Calculated properties

According to optB88-vdW//rev-vdW-DF2, Zn(C2H5)(ads) → Zn(ads) + C2H5(ads) on Rh(111) (remark: this method puts whole depositions too far uphill) has an energy change of the surface reaction, each species adsorbed on its own of -0.14 eV.

According to HSE06-D3(BJ)//r2SCAN+rVV10, the reaction O-H* + TiBr4 → O-TiBr3* + HBr on methylated amorphous SiO2 with 2.8 Si-CH3/nm² and 1.4 OH/nm² (model of SiOCH) (1.45 nm² periodic slab model) (remark: not checked against measurements; one patch of a glass that a learned potential made; the slab may have a lower form) has a reaction energy from the separated reactants to the adsorbed products of -0.77 eV, a reaction energy to the fully separated products, referenced to the separated reactants of -0.38 eV, a reaction energy including product desorption, relative to the separated reactants, with the surface annealed of -0.52 eV and a desorption energy of the gaseous by-product of 0.39 eV.

According to optB88-vdW//r2SCAN+rVV10, the reaction O-H* + Hf(NMe2)4 → O-Hf(NMe2)3* + HNMe2 (Hf(NMe2)4 = tetrakis(dimethylamido)hafnium) at a full inhibitor layer of methanesulfonic acid (bound by MeSO3H + OH* → CH3SO3* + H2O; 4.2 per nm²), less one molecule per cell, on a-HfO2 slab with 6.7 surface OH per nm² (1.19 nm² periodic slab model) (remark: not checked against measurements; one patch of a glass that a learned potential made; the reference layer relaxed to a lower form) has a reaction energy from the separated reactants to the adsorbed products of -0.82 eV.

According to RPBE//rev-vdW-DF2, the formation of Al(CH3CH(CH2)CH3)(Cp)* and CH3CH(CH2)CH3* from Al(CH3CH(CH2)CH3)2(Cp)* on IrAl(110) terminated by both Al and Ir atoms (remark: this method puts whole depositions too far uphill) has an energy change of the surface reaction, each species adsorbed on its own of -0.71 eV.

At the optB88-vdW//rev-vdW-DF2 level, *CH2CHCHCHCCH → *CHCHCHCHCCH + *H on theta-CuAl2(001) (Al-terminated) (remark: not checked against measurements) shows an energy change of the surface reaction, each species adsorbed on its own of -0.15 eV.

According to RPBE//rev-vdW-DF2, the reaction SiIN(CH3)2* → SiN(CH3)2* + I* on Si-terminated tetragonal WSi2(112) (remark: not checked against measurements) has an energy change of the surface reaction, each species adsorbed on its own of -0.28 eV.

At the optB88-vdW//rev-vdW-DF2 level, the reaction SiF2CH3* → SiFCH3* + F* on Si-terminated hexagonal MoSi2(10-11) (remark: not checked against measurements) shows an energy change of the surface reaction, each species adsorbed on its own of -0.17 eV.

According to optB88-vdW//rev-vdW-DF2, Ru(C2H5)(a) → Ru(C2H4)(a) + H(a) on the Ru(10-15) facet (remark: this method puts whole depositions too far uphill) has an energy change of the surface reaction, each species adsorbed on its own of -0.39 eV.

At the RPBE//rev-vdW-DF2 level, the reaction Al(C2H5)(EtCp)* → Al(EtCp)* + C2H5* on Al/Co-terminated CoAl(110) (remark: this method puts whole depositions too far uphill; the program warned about an electronic state) shows an energy change of the surface reaction, each species adsorbed on its own of -0.30 eV.

According to rev-vdW-DF2//r2SCAN+rVV10, the reaction O-H* + HfCp(NMe2)3 → O-Hf(C5H5)(NMe2)2* + HNMe2 (with further changes of bonds; HfCp(NMe2)3 = (cyclopentadienyl)tris(dimethylamido)hafnium) on TiN(111) surface with a full O monolayer at bulk-continuation N sites, one in three O present as O-H (0.93 nm² periodic slab model) (remark: not checked against measurements; other bonds change too; the gaseous product is hardly bound there) has a reaction energy from the separated reactants to the adsorbed products of -1.91 eV.

At the optB88-vdW//rev-vdW-DF2 level, surface decomposition of Al(CH2CHCH2)* to Al* + CH2CHCH2* on the mixed Al/Rh termination of RhAl(110) (remark: this method puts whole depositions too far uphill) shows an energy change of the surface reaction, each species adsorbed on its own of 0.08 eV.

According to r2SCAN+rVV10//rev-vdW-DF2, the reaction Ru(cyclo[C(CHCH3)CHCHCHCH])* → Ru* + cyclo[C(CHCH3)CHCHCHCH]* on Ru/Si-terminated CsCl-type RuSi(110) (remark: this method puts whole depositions too far uphill) has an energy change of the surface reaction, each species adsorbed on its own of 1.38 eV.

According to RPBE//rev-vdW-DF2, the dissociation of Al(N(CH3)2)Cl2* into AlCl2* and N(CH3)2* on Al-terminated Al3Ta(110) (remark: this method puts whole depositions too far uphill) has an energy change of the surface reaction, each species adsorbed on its own of 0.51 eV.

At the optB88-vdW//rev-vdW-DF2 level, the reaction Ti(CH3)Cl* → TiCl* + CH3* on Si-terminated C54-TiSi2(111) (remark: this method puts whole depositions too far uphill) shows an energy change of the surface reaction, each species adsorbed on its own of -0.34 eV.

According to RPBE//rev-vdW-DF2, the surface reaction CH3C(CH2)NH2* → CH2C(CH2)NH2* + H* on the Ni-terminated δ-Ni2Si(100) surface (axes b < a < c) (remark: not checked against measurements) has an energy change of the surface reaction, each species adsorbed on its own of 0.33 eV.

According to RPBE//r2SCAN+rVV10, the reaction SiCl3* + H* → SiCl2* + HCl(g) (elimination from an adsorbed fragment; the group's Cl leaves with the other site's H, and its Si atom bonds to that site) at neighbouring atoms of two dimers in one row (Ge-SiCl3 and Ge-H) on otherwise H-covered Si(001)-2×1 (2.36 nm² cell) (remark: not checked against measurements) has an E_rxn to fully separated products of 1.31 eV, a reaction energy, final state = products on the surface before desorption of 1.49 eV and a desorption energy of the gaseous product of -0.18 eV.